First-principles data

Within HSE06-D3(BJ)//r2SCAN+rVV10 with a CCSD(T) cluster correction, the reaction Si-H* + Si2H6 → Si-SiH3* + SiH4 (ligand exchange on a hydrogen-ended surface) on 2×1-reconstructed Si(100) surface with each dimer atom capped by a single hydrogen atom (simulation cell of area 1.18 nm²) (remark: not checked against measurements) is found to have an activation barrier (from the adsorbed state) of 2.64 eV, a transition-state energy (relative to the separated reactants) of 2.15 eV, a reverse barrier (from the adsorbed products) of 2.73 eV and an overall barrier (largest rise from any state to a later one, desorption included) of 2.64 eV.
The etch step (*O)3Si(CH3) + HF(g) → (*O)2SiF(CH3) + *OH (HF breaking the Si-O back bond) on amorphous SiO2 with 4.1 Si-CH3 per nm² (at the Si that starts bonded to O at 1.62, O at 1.64, O at 1.67 and C at 1.85 Å, whose 1.62 Å bond breaks, 1.45 nm² cell) was studied in HSE06-D3(BJ)//r2SCAN+rVV10 with a CCSD(T) cluster correction (remark: r2SCAN+rVV10 missed its lab check on barriers; may include the release of crowding strain; one patch of a glass that a learned potential made; one site of one small amorphous model), where its activation barrier (from the adsorbed state) equals 1.28 eV, its transition-state energy (relative to the separated reactants) equals 0.93 eV and its reverse barrier equals 1.00 eV.
The reaction imidazole → N2C3H3* + H* (by N-H scission, opening one of the surface's Si-N bonds) on amorphous Si3N4 with 4.3 NH2 and 4.3 NH per nm² (1.16 nm² cell) was studied in optB88-vdW//r2SCAN+rVV10 (remark: r2SCAN+rVV10 missed its lab check on barriers; its edge-sharing tetrahedra may be unusually reactive; one patch of a glass that a learned potential made; the slab has a lower form), where its activation barrier (from the adsorbed state) equals 1.07 eV and its transition-state energy (relative to the separated reactants) equals 0.07 eV.